{"formula": "amorphous In-Ga-Zn oxide (In:Ga:Zn = 3:2:1)", "case": "O atom (neighbours In at 2.08 Å (which has 5 O), In at 2.16 Å (5 O), In at 2.34 Å (6 O); 2.19 Å from the defect) at an O vacancy holding two H (charge 0; as two H on metals; the missing O was bonded to 2 In, 1 Ga and 1 Zn; nearest metals Zn at 1.7 Å, Ga at 2.0 Å, In at 2.8 Å, In at 2.8 Å and In at 3.2 Å)", "xc": "LAK on r2SCAN geometries", "remark": "such values missed their lab check; a learned potential made the glass; includes a lasting rearrangement of the glass", "C_Q(¹⁷O) [MHz]": 4.27, "ηQ": 0.89}
{"formula": "a-InGaZnO (In:Ga:Zn = 10:1:1)", "case": "O atom (bonded to 2 In, 1 Ga and 1 Zn; 3.07 Å from the defect) at an O vacancy holding one H (charge +1; as H on metal; the missing O was bonded to 2 Ga and 1 Zn; nearest metals Ga at 1.8 Å, Zn at 1.9 Å, Ga at 2.8 Å, Ga at 3.2 Å and In at 3.5 Å)", "xc": "LAK on r2SCAN geometries", "remark": "such values missed their lab check; a learned potential made the glass", "C_Q(¹⁷O) [MHz]": 3.94}
{"formula": "a-InGaZnO (In:Ga:Zn = 1:3:6)", "case": "O atom (bonded to 1 In and 2 Ga; 3.68 Å from the defect) at interstitial H (charge +1; as a hydroxyl; nearest metals Zn at 2.5 Å, Ga at 2.7 Å, In at 2.8 Å, Zn at 3.0 Å and Zn at 3.1 Å)", "xc": "HSE06 on r2SCAN geometries", "remark": "such values missed their lab check; a learned potential made the glass", "C_Q(¹⁷O) [MHz]": 6.13}
{"formula": "a-InGaZnO (In:Ga:Zn = 2:3:1)", "case": "O atom (bonded to 2 In, 1 Ga and 1 Zn; 3.31 Å from the defect) at interstitial H (charge +1; as a hydroxyl; nearest metals Ga at 2.4 Å, Ga at 2.7 Å, Ga at 2.7 Å, Ga at 3.4 Å and In at 3.5 Å)", "xc": "HSE06 on r2SCAN geometries", "remark": "such values missed their lab check; a learned potential made the glass", "C_Q(¹⁷O) [MHz]": -3.78}